{"compound": "GaInZnO4", "space_group": "R3m", "system": "Fe-for-Ga substitution, ordered host lattice, charge-neutral defect with 5 unpaired electron spins, N_defect = 1 x 10^20 cm^-3", "method": "PBEsol (partly with r2SCAN force constants) + T-matrix and Boltzmann transport", "remark": "the same calculation in r2SCAN missed its lab check; leaves out scattering by the defect's spin or reorientation; the real, disordered material conducts heat much less well", "mean inverse phonon lifetime at 0.5 THz from defect-induced force-constant changes alone [ns⁻¹]": 0.0010, "mean inverse phonon lifetime at 1 THz from defect-induced force-constant changes alone [ns⁻¹]": 0.014, "mean inverse phonon lifetime at 1.5 THz from defect-induced force-constant changes alone [ns⁻¹]": 0.066, "mean inverse phonon lifetime at 2 THz from defect-induced force-constant changes alone [ns⁻¹]": 0.25, "mean inverse phonon lifetime at 3 THz from defect-induced force-constant changes alone [ns⁻¹]": 2.1, "mean inverse phonon lifetime at 4 THz from defect-induced force-constant changes alone [ns⁻¹]": 8.7}